r2SCAN+rVV10 run on AuNpI6 (C2/m) finished: plasma frequency = 0.56 eV, rms Fermi velocity = 1.40 ×10⁵ m/s, resistivity times mean free path = 251 ×10⁻¹⁶ Ω m², lowest plasma frequency = 0.14 eV, highest plasma frequency = 0.79 eV, resistivity times mean free path along best axis = 130 ×10⁻¹⁶ Ω m²
r2SCAN run on Ca2YCu9 (R-3m, #166) finished: plasma frequency = 4.13 eV, rms Fermi velocity = 4.42 ×10⁵ m/s, resistivity times mean free path = 14.9 ×10⁻¹⁶ Ω m², lowest plasma frequency = 3.94 eV, highest plasma frequency = 4.47 eV, resistivity times mean free path along best axis = 13.2 ×10⁻¹⁶ Ω m²
r2SCAN run on NiPt5Ag2 (I4/mmm, #139) finished: plasma frequency = 4.73 eV, rms Fermi velocity = 4.10 ×10⁵ m/s, resistivity times mean free path = 11.8 ×10⁻¹⁶ Ω m², lowest plasma frequency = 3.50 eV, highest plasma frequency = 5.23 eV, resistivity times mean free path along best axis = 9.44 ×10⁻¹⁶ Ω m²
r2SCAN run on CrMo2S4 (C2/c, #15) finished: plasma frequency = 1.12 eV, rms Fermi velocity = 2.11 ×10⁵ m/s, resistivity times mean free path = 88.2 ×10⁻¹⁶ Ω m², lowest plasma frequency = 0.95 eV, highest plasma frequency = 1.22 eV, resistivity times mean free path along best axis = 75.2 ×10⁻¹⁶ Ω m²
r2SCAN run on HfNb3S6 (P6322, #182) finished: plasma frequency = 1.03 eV, rms Fermi velocity = 1.52 ×10⁵ m/s, resistivity times mean free path = 79.9 ×10⁻¹⁶ Ω m², lowest plasma frequency = 0.85 eV, highest plasma frequency = 1.32 eV, resistivity times mean free path along best axis = 56.6 ×10⁻¹⁶ Ω m²
r2SCAN run on Nb2Mo4Ge3C3 (C2/c, #15) finished: plasma frequency = 3.92 eV, rms Fermi velocity = 3.73 ×10⁵ m/s, resistivity times mean free path = 12.9 ×10⁻¹⁶ Ω m², lowest plasma frequency = 3.07 eV, highest plasma frequency = 4.38 eV, resistivity times mean free path along best axis = 10.2 ×10⁻¹⁶ Ω m²
r2SCAN run on Ba2Sr6PdAu (Fm-3m) finished: plasma frequency = 2.29 eV, rms Fermi velocity = 4.00 ×10⁵ m/s, resistivity times mean free path = 42.1 ×10⁻¹⁶ Ω m²
r2SCAN run on CaPdZn (P-62m, #189) finished: plasma frequency = 4.54 eV, rms Fermi velocity = 6.88 ×10⁵ m/s, resistivity times mean free path = 17.3 ×10⁻¹⁶ Ω m², lowest plasma frequency = 4.45 eV, highest plasma frequency = 4.59 eV, resistivity times mean free path along best axis = 16.9 ×10⁻¹⁶ Ω m²
r2SCAN run on TiIr4Zn2Sn (P4/mmm) finished: plasma frequency = 3.78 eV, rms Fermi velocity = 5.69 ×10⁵ m/s, resistivity times mean free path = 21.8 ×10⁻¹⁶ Ω m², lowest plasma frequency = 3.27 eV, highest plasma frequency = 4.64 eV, resistivity times mean free path along best axis = 13.2 ×10⁻¹⁶ Ω m²
r2SCAN run on Ti2TaAl3 (Cmmm, #65) finished: plasma frequency = 4.94 eV, rms Fermi velocity = 5.09 ×10⁵ m/s, resistivity times mean free path = 10.7 ×10⁻¹⁶ Ω m², lowest plasma frequency = 4.63 eV, highest plasma frequency = 5.26 eV, resistivity times mean free path along best axis = 9.96 ×10⁻¹⁶ Ω m²
r2SCAN run on V2Rh3Pt3 (P-6m2, #187) finished: plasma frequency = 3.63 eV, rms Fermi velocity = 2.89 ×10⁵ m/s, resistivity times mean free path = 11.7 ×10⁻¹⁶ Ω m², lowest plasma frequency = 3.52 eV, highest plasma frequency = 3.85 eV, resistivity times mean free path along best axis = 9.91 ×10⁻¹⁶ Ω m²
r2SCAN run on Co3Ni4 (I4/mmm, #139) finished: plasma frequency = 6.95 eV, rms Fermi velocity = 4.72 ×10⁵ m/s, resistivity times mean free path = 6.30 ×10⁻¹⁶ Ω m², lowest plasma frequency = 6.67 eV, highest plasma frequency = 7.08 eV, resistivity times mean free path along best axis = 5.49 ×10⁻¹⁶ Ω m²
r2SCAN+rVV10 run on Y3In3TiSe8 (R-3m, #166) finished: plasma frequency = 0.55 eV, rms Fermi velocity = 2.28 ×10⁵ m/s, resistivity times mean free path = 432 ×10⁻¹⁶ Ω m², lowest plasma frequency = 0.53 eV, highest plasma frequency = 0.59 eV, resistivity times mean free path along best axis = 420 ×10⁻¹⁶ Ω m²
r2SCAN run on PdIr2F9 (P321) finished: plasma frequency = 0.51 eV, rms Fermi velocity = 0.66 ×10⁵ m/s, resistivity times mean free path = 130 ×10⁻¹⁶ Ω m², lowest plasma frequency = 0.46 eV, highest plasma frequency = 0.54 eV, resistivity times mean free path along best axis = 120 ×10⁻¹⁶ Ω m²
r2SCAN run on Ta5Ru6Cu (Immm, #71) finished: plasma frequency = 3.06 eV, rms Fermi velocity = 3.21 ×10⁵ m/s, resistivity times mean free path = 18.7 ×10⁻¹⁶ Ω m², lowest plasma frequency = 2.53 eV, highest plasma frequency = 3.89 eV, resistivity times mean free path along best axis = 12.0 ×10⁻¹⁶ Ω m²
r2SCAN run on ScRh7 (Fm-3m, #225) finished: plasma frequency = 6.86 eV, rms Fermi velocity = 5.60 ×10⁵ m/s, resistivity times mean free path = 6.15 ×10⁻¹⁶ Ω m²
r2SCAN+U run on Np2SnF11 (Ibam, #72) finished: plasma frequency = 0.20 eV, rms Fermi velocity = 0.27 ×10⁵ m/s, resistivity times mean free path = 380 ×10⁻¹⁶ Ω m², lowest plasma frequency = 0.10 eV, highest plasma frequency = 0.25 eV, resistivity times mean free path along best axis = 261 ×10⁻¹⁶ Ω m²
r2SCAN run on MgCu4Sb (F-43m, #216) finished: plasma frequency = 4.90 eV, rms Fermi velocity = 6.43 ×10⁵ m/s, resistivity times mean free path = 14.5 ×10⁻¹⁶ Ω m²
r2SCAN run on ScTi4Co5 (P4/mmm) finished: plasma frequency = 3.77 eV, rms Fermi velocity = 3.82 ×10⁵ m/s, resistivity times mean free path = 14.1 ×10⁻¹⁶ Ω m², lowest plasma frequency = 3.54 eV, highest plasma frequency = 3.88 eV, resistivity times mean free path along best axis = 12.9 ×10⁻¹⁶ Ω m²
r2SCAN run on SrLaIr4 (F-43m, #216) finished: plasma frequency = 3.16 eV, rms Fermi velocity = 2.57 ×10⁵ m/s, resistivity times mean free path = 14.9 ×10⁻¹⁶ Ω m², spin polarisation of current = 3 %
r2SCAN run on LaPd4As2 (P42/mnm, #136) finished: plasma frequency = 3.67 eV, rms Fermi velocity = 4.05 ×10⁵ m/s, resistivity times mean free path = 16.0 ×10⁻¹⁶ Ω m², lowest plasma frequency = 3.01 eV, highest plasma frequency = 4.72 eV, resistivity times mean free path along best axis = 10.2 ×10⁻¹⁶ Ω m²
r2SCAN+U run on Mg2Ni2RhO6 (C2/m, #12) finished: plasma frequency = 1.12 eV, rms Fermi velocity = 1.08 ×10⁵ m/s, resistivity times mean free path = 47.1 ×10⁻¹⁶ Ω m², lowest plasma frequency = 0.99 eV, highest plasma frequency = 1.35 eV, resistivity times mean free path along best axis = 35.7 ×10⁻¹⁶ Ω m²
r2SCAN run on VCoRuSi (F-43m) finished: plasma frequency = 1.55 eV, rms Fermi velocity = 1.74 ×10⁵ m/s, resistivity times mean free path = 51.8 ×10⁻¹⁶ Ω m², spin polarisation of current = 100 %
r2SCAN run on Zr11Ni4Zn9 (Cmmm) finished: plasma frequency = 2.14 eV, rms Fermi velocity = 2.21 ×10⁵ m/s, resistivity times mean free path = 26.4 ×10⁻¹⁶ Ω m², lowest plasma frequency = 1.33 eV, highest plasma frequency = 3.07 eV, resistivity times mean free path along best axis = 14.0 ×10⁻¹⁶ Ω m²
r2SCAN run on BaMg2Si2 (P4/nmm, #129) finished: plasma frequency = 3.15 eV, rms Fermi velocity = 7.56 ×10⁵ m/s, resistivity times mean free path = 42.8 ×10⁻¹⁶ Ω m², lowest plasma frequency = 0.71 eV, highest plasma frequency = 3.83 eV, resistivity times mean free path along best axis = 29.4 ×10⁻¹⁶ Ω m²
r2SCAN run on Zr2NiSi (P21/m, #11) finished: plasma frequency = 3.22 eV, rms Fermi velocity = 2.98 ×10⁵ m/s, resistivity times mean free path = 15.2 ×10⁻¹⁶ Ω m², lowest plasma frequency = 2.55 eV, highest plasma frequency = 3.90 eV, resistivity times mean free path along best axis = 10.9 ×10⁻¹⁶ Ω m²
r2SCAN run on Sc12Fe6Sn (Im-3) finished: plasma frequency = 1.67 eV, rms Fermi velocity = 1.60 ×10⁵ m/s, resistivity times mean free path = 32.0 ×10⁻¹⁶ Ω m², spin polarisation of current = 44 %
r2SCAN run on YbFe2Ge2 (I4/mmm, #139) finished: plasma frequency = 3.67 eV, rms Fermi velocity = 2.96 ×10⁵ m/s, resistivity times mean free path = 12.1 ×10⁻¹⁶ Ω m², lowest plasma frequency = 3.66 eV, highest plasma frequency = 3.67 eV, resistivity times mean free path along best axis = 11.8 ×10⁻¹⁶ Ω m²
r2SCAN run on Ba2Cu2Sn (C2/c, #15) finished: plasma frequency = 0.80 eV, rms Fermi velocity = 2.87 ×10⁵ m/s, resistivity times mean free path = 240 ×10⁻¹⁶ Ω m², lowest plasma frequency = 0.55 eV, highest plasma frequency = 1.04 eV, resistivity times mean free path along best axis = 154 ×10⁻¹⁶ Ω m²
r2SCAN run on MoPd2Au (R3m, #160) finished: plasma frequency = 5.99 eV, rms Fermi velocity = 5.39 ×10⁵ m/s, resistivity times mean free path = 9.03 ×10⁻¹⁶ Ω m², lowest plasma frequency = 4.64 eV, highest plasma frequency = 6.57 eV, resistivity times mean free path along best axis = 7.48 ×10⁻¹⁶ Ω m²
r2SCAN run on ZrAgZn (P-6m2) finished: plasma frequency = 4.56 eV, rms Fermi velocity = 4.84 ×10⁵ m/s, resistivity times mean free path = 12.5 ×10⁻¹⁶ Ω m², lowest plasma frequency = 2.78 eV, highest plasma frequency = 6.84 eV, resistivity times mean free path along best axis = 6.00 ×10⁻¹⁶ Ω m²
r2SCAN run on Sc3HfIr12 (P4/mmm, #123) finished: plasma frequency = 5.54 eV, rms Fermi velocity = 4.05 ×10⁵ m/s, resistivity times mean free path = 7.46 ×10⁻¹⁶ Ω m², lowest plasma frequency = 5.00 eV, highest plasma frequency = 5.79 eV, resistivity times mean free path along best axis = 6.82 ×10⁻¹⁶ Ω m²